First-principles data

According to DFT (PBE), SiSn [Cm] has a mean distance from the Sn site to its 4 nearest neighbours of 2.708 Å.
According to DFT (PBEsol), HfSnO4 [P2_1/m] has a mean distance from the Sn site to its 4 nearest neighbours of 2.071 Å.
At the DFT (PBE) level, SnSi3O8 [C2] shows a mean distance from the Sn site to its 4 nearest neighbours of 1.957 Å.
According to DFT (PBEsol), Cd4SnS6 [Cc] has a mean distance from the Sn site to its 4 nearest neighbours of 2.364 Å.
At the DFT (PBEsol) level, SnSiO4 [P2] shows a mean distance from the Sn site to its 4 nearest neighbours of 1.943 Å.
According to DFT (r2SCAN), Sn7Si5 [Cm] has a mean distance from the Sn site to its 4 nearest neighbours of 2.701 Å.
At the DFT (PBE) level, GeSn2N4 [P2_1/m] shows a mean distance from the Sn site to its 4 nearest neighbours of 2.041 Å.
At the DFT (PBEsol) level, Sn3SiO8 [C2] shows a mean distance from the Sn site to its 4 nearest neighbours of 2.054 Å.
According to DFT (PBEsol), Sn9Si7 [Pm] has a mean distance from the Sn site to its 4 nearest neighbours of 2.701 Å.
At the DFT (r2SCAN) level, Sn5Si11 [Pm] shows a mean distance from the Sn site to its 4 nearest neighbours of 2.636 Å.
At the DFT (r2SCAN) level, Mg2GeSnO6 [Cc] shows a mean distance from the Sn site to its 4 nearest neighbours of 1.943 Å.
At the DFT (PBEsol) level, In2GeSnO7 [Cm] shows a mean distance from the Sn site to its 4 nearest neighbours of 1.972 Å.
At the DFT (PBE) level, Zr3SnO8 [I-42m] (remark: doubtful) shows a mean distance from the Sn site to its 4 nearest neighbours of 1.993 Å.
At the DFT (PBE) level, SnSi11 [Cm] shows a mean distance from the Sn site to its 4 nearest neighbours of 2.561 Å.
At the DFT (PBE) level, Ge5SnN8 [Pm] shows a mean distance from the Sn site to its 4 nearest neighbours of 2.004 Å.
At the DFT (PBEsol) level, Ge4Sn [C2/m] shows a mean distance from the Sn site to its 4 nearest neighbours of 2.625 Å.
At the DFT (PBEsol) level, K2SnGeO4 [C2] shows a mean distance from the Sn site to its 4 nearest neighbours of 2.244 Å.
According to DFT (PBE), tin dioxide [C2/c] has a mean distance from the Sn site to its 4 nearest neighbours of 2.015 Å.